First-principles data

[hybrid DFT (HSE06)] diamond cubic Si (Fd-3m), B on Si's site next to interstitial Fe, charge 0, spin 3/2, about C3v symmetry, nucleus: Si with 1 B at 2.07 Å and 3 Si at 2.39 Å, 4.33 Å from the atom with the most spin (remark: the isotropic part lacks core polarization): ²⁹Si A-tensor principal component of least magnitude = -14.4 MHz, intermediate-magnitude principal value of the ²⁹Si hyperfine tensor = -14.4 MHz, silicon-29 hyperfine interaction along the principal axis of strongest coupling = -17.1 MHz
[hybrid DFT (HSE06)] 4H-carborundum, Cu_Si defect, 4H polytype, charge -1, spin 1, on the hexagonal site of Si, about C3v symmetry, nucleus: Si with 4 C at 1.84 to 1.90 Å, 3.14 Å from the atom with the most spin, mean of 3 alike (remark: not fully relaxed; the isotropic part lacks core polarization): ²⁹Si A-tensor principal component of least magnitude = 8.92 MHz, intermediate-magnitude principal value of the ²⁹Si hyperfine tensor = 9.26 MHz, silicon-29 hyperfine interaction along the principal axis of strongest coupling = 9.75 MHz
[hybrid DFT (HSE06)] sinoite (disilicon dinitride oxide), V_N-Al_Si pair, charge +1, spin 1/2, about C1 symmetry, nucleus: Si with 1 O at 1.59 Å and 2 N at 1.69 to 1.70 Å, with the most spin (remark: this charge is never the stable one; not fully relaxed; the isotropic part lacks core polarization): ²⁹Si A-tensor principal component of least magnitude = -207 MHz, intermediate-magnitude principal value of the ²⁹Si hyperfine tensor = -208 MHz, silicon-29 hyperfine interaction along the principal axis of strongest coupling = -292 MHz
[hybrid DFT (HSE06)] alpha-quartz silicon(IV) oxide, Cu_Si defect, charge 0, spin 3/2, about C2 symmetry, nucleus: Si with 4 O at 1.61 to 1.63 Å, 3.11 Å from the atom with the most spin, mean of 2 alike, the higher in isotropic coupling's size of 2 such (remark: the isotropic part lacks core polarization): ²⁹Si A-tensor principal component of least magnitude = 1.46 MHz, intermediate-magnitude principal value of the ²⁹Si hyperfine tensor = 4.10 MHz, silicon-29 hyperfine interaction along the principal axis of strongest coupling = 4.40 MHz
[hybrid DFT (HSE06)] beta-trisilicon tetranitride (P6_3/m), P_Si defect, charge 0, spin 1/2, about C1 symmetry, nucleus: Si with 4 N at 1.73 to 1.79 Å, 2.59 Å from the atom with the most spin (remark: this charge is never the stable one; the isotropic part lacks core polarization): ²⁹Si A-tensor principal component of least magnitude = 9.17 MHz, intermediate-magnitude principal value of the ²⁹Si hyperfine tensor = 9.60 MHz, silicon-29 hyperfine interaction along the principal axis of strongest coupling = -15.9 MHz